First-principles data

compound; symmetry; system; theory; volume [Å³ per atom]
ordered NbAs0.25P0.75; Pmm2; -1.5% uniaxial strain along [010]; SevenNet-l3i5 (machine-learned potential); 16.6